Computed values

- Ni2PAs (11-20) surface (P-6m2), 7.0 Å thick: r²SCAN (remark: doubtful: it includes the strain energy of another functional's geometry) γ_surf 1.10 J m⁻²
- TiTaC2 (P4/mmm): r²SCAN lattice parameter a 3.118 Å, c-axis length 4.402 Å, ρ_calc 9.814 g/cc, average nearest-neighbor distance ⟨dNN⟩ 2.201 Å, minimum interatomic distance 2.201 Å